Simulation summary

DFT (PBEsol) predicts that KNaTeO3 (No. 143) has an effective mass of electrons of 1.36 m0.
DFT (PBEsol) gives the (010) face of SnSi3CGe3 (No. 8) (3.8 Å thick film) a computed lowest direct band-gap energy E_dir of 0.810 eV.
r2SCAN meta-GGA gives the B_C defect (next to 1 Nb, 4 Ta and 1 Ti) in TiTa2NbC4 (No. 65) (with 25% boron) a N(E) within ~0.4 eV of EF of 0.302 states/eV per atom.
PET-OMAD-S+D3(BJ) (machine-learned potential) predicts that YAlIn2N4 (No. 166) has a mean atomic volume of 12 Å3/atom.
In the lab, unstrained MgBr2 (P-3m1) shows a band gap of 8.2 eV. r2SCAN+D4 predicts that CdI2-type MgBr2 (No. 164) (biaxially strained by -0.5% in the (0001) plane) has a computed largest Eg near the Fermi energy of 5.284 eV and a computed gap between the highest occupied and lowest unoccupied levels of 5.284 eV.
PBE+D3(BJ) gives a two-dimensional (2D) nanosheet of 2H-TaS2 (No. 194) (thickness of 2 layers) an average nearest-neighbor distance of 2.468 Å, a height difference Δz between the highest and lowest atoms of 9.023 Å and a mean layer spacing of 5.884 Å.
DFT (PBEsol) gives Al4As3P (No. 215) (remark: doubtful) a static εr of 11.
HSE06@PBE gives the (11-20) face of CdZnS2 (No. 156) (3.9 Å thick film) an ionisation energy of 7.0 eV.
DFT (PBE) gives Cd substituting for Zn (site 5 of 5) in HgZn5S5Te (P3m1) (1 in 15) a cell length a of 3.981 Å, a lattice parameter c of 20.00 Å, a mean distance between the dopant and its 4 nearest neighbours of 2.559 Å and a volumetric strain based on volume per atom of 1.451 %.
HSE06@PBE gives a two-dimensional (2D) nanosheet of BiSbSe2Te a computed largest Eg near the Fermi energy of 1.382 eV and a computed gap between the highest occupied and lowest unoccupied levels of 1.382 eV.
r2SCAN meta-GGA predicts that the (001) surface of η-AuSn4 (Ccce) (6.5 Å film) has a work function φ of 4.2 eV.
DFT (PBEsol) gives the (11-20) face of CsInO2 (No. 194) (6.8 Å thick film) an average nearest-neighbor distance of 2.276 Å, a slab thickness between the outermost nuclei of 6.982 Å and a smallest interatomic separation of 2.065 Å.